Computed values

Within DFT-r2SCAN, SrCrTiO6 (P-1, #2) is found to have a formation energy per atom of -2.77 eV/atom. Within r2SCAN+rVV10, RaNdAgTe3 (Cmcm, #63) is found to have a formation energy per atom of -1.48 eV/atom. GeNbO (Amm2, #38) was studied in DFT-r2SCAN, where its formation energy per atom equals -1.44 eV/atom. Within DFT-r2SCAN, Ba2CuNbO6 (I4_1/amd, #141) is found to have a formation energy per atom of -2.53 eV/atom. NiAlSb (F-43m, #216) was studied in r2SCAN+rVV10, where its formation energy per atom equals -0.36 eV/atom. Within r2SCAN+U, vanadium(IV) oxide(M1) is found to have a formation energy per atom of -2.46 eV/atom. Experiment gives VO2 (P21/c) a formation enthalpy of -172 kcal/mol (298 K). Within r2SCAN+rVV10, LiMoAsS (R3m, #160) is found to have a formation energy per atom of -0.83 eV/atom. Within r2SCAN+rVV10, RhC2O5 (P21/c) is found to have a formation energy per atom of -1.16 eV/atom.